{"compound": "TaPt5", "space_group": "C2/m", "system": "-1.5% biaxial strain in the (001) plane", "method": "DFT (r2SCAN)", "longest Pt bond length in the first coordination shell [Å]": 2.901, "relative change in the (001) interplanar spacing [%]": 1.880}